DFT results

Q: What does r2SCAN+SOC give for hexagonal HfMoAs (10$\bar{1}$0) (P$\bar{6}$2m, #189) (slab thickness = 6.1 Å)?
A: The work function is 4.1 eV.

Task: estimate the TASK result for hexagonal LiTaO$_{2}$ (11$\bar{2}$0) (P6$_{3}$/mmc, #194) (slab thickness = 4.3 Å).
Answer: electron affinity 2.3 eV